DFT results

In on AlAs(110) was studied in r2SCAN, where its interfacial energy equals 0.38 J/m2. Within r2SCAN, NbB2 on Si(111) is found to have an interfacial energy of 1.36 J/m2. Within r2SCAN, CoSi2 on ZnS(001) is found to have an interfacial energy of 1.18 J/m2. ScIr on Si(111) was studied in r2SCAN, where its interfacial energy equals 0.33 J/m2. Within r2SCAN, Ho on 4H-SiC(000-1) is found to have an interfacial energy of 0.78 J/m2. Within r2SCAN, TiZn2 on GaP(100) is found to have an interfacial energy of 0.14 J/m2. Within r2SCAN, NbNi3 on AlN(10-10) is found to have an interfacial energy of 2.16 J/m2. Within r2SCAN, TaRh3 on InAlP2(001) is found to have an interfacial energy of -0.28 J/m2. IrSn on AlGaN2(000-1) was studied in r2SCAN, where its interfacial energy equals 2.00 J/m2. Within r2SCAN, Cr3Si on Si(110), with interfacial C is found to have an interfacial energy of 1.81 J/m2. HfN on AlGaAs2(001) was studied in r2SCAN, where its interfacial energy equals 1.10 J/m2. Within r2SCAN, Cr3Si on InAlAs2(110) is found to have an interfacial energy of 2.31 J/m2.